Formula  Space group  System  Functional  Remark  Result
PdMoTiHf (110) surface  P4mm  6.8 Å thick film  mBEEF  -  WF 4.23 eV
Co4Rh3 (11-20) surface  R-3m  3.9 Å thick film  DFT (PBEsol)  -  γ_surf 2.69 J m-2
AlTi2C  R3m  vanadium-for-titanium substitution (site 1 of 2), 1 in every 14 substituted  r2SCAN meta-GGA  -  electronic DOS in a window of about ±0.4 eV centered on the Fermi energy 0.409 states/eV per atom
ZnCd2MgTe4  P1  Ag_Mg center, 1 in every 4 substituted  HSE06 hybrid DFT  -  substitution energy 2.55 eV
IrAsTe  P21/c  (110) surface, 13.1 Å film  r2SCAN+SOC  doubtful: it includes the strain energy of another functional's geometry  γ_surf 1.48 J m-2
Mo11Ti  C2/m  -  AM05  -  electronic DOS in a window of about ±0.4 eV centered on the Fermi energy 0.569 states/eV per atom
Rh3IrMg4  R-3m  neutral Ir_Mg center (next to 3 Ir and 5 Rh), supercell size: 32 atoms, reference: pure elements  HSE06 hybrid DFT  doubtful: it includes the strain energy of another functional's geometry  formation energy E_f 1.36 eV
InRh2Ca  R-3m  -  r2SCAN meta-GGA  -  V/N 22.6 Å³/atom
Al4RhEuSiGe  I4/mmm  -  r2SCAN meta-GGA  -  net magnetic moment μ 0.86 μ_B/atom
AuPd4W (110) surface  Pmmm  6.8 Å thick film  DFT (PBEsol)  -  γ_surf 1.80 J m-2
Sc3GaAlN5  Imm2  -  r2SCAN meta-GGA  -  calculated E_gap 1.09 eV
Al4Pt7Ni  Pm  -  r2SCAN meta-GGA  -  electronic DOS in a window of about ±0.4 eV centered on the Fermi energy 0.407 states/eV per atom; mixing energy relative to Ni2Al and Pt2Al in the Pnma structure -12.86 meV atom⁻¹
ordered Ta1.5Nb1.5B4  P-1  -  RPA@r2SCAN  -  mixing energy relative to Ta3B4 and Nb3B4 in the Immm structure 3.710 meV atom⁻¹
InBa3Sb2O9  P-3m1  neutral Vac_Ba center (site 1 of 2), periodic cell with 45 atoms  HSE06 hybrid DFT  -  electronic DOS in a window of about ±0.4 eV centered on the Fermi energy 0.030 states/eV per atom
MnBa3Ge2O8  P-3m1  neutral Mn_Ge center, supercell size: 28 atoms, reference: pure elements  r2SCAN meta-GGA  -  formation energy E_f 0.51 eV
Nb2Se3  P3m1  sheet, 1-layer-thick film  HSE06+D3(BJ)  -  electronic DOS in a window of about ±0.2 eV centered on the Fermi energy 0.361 states/eV per atom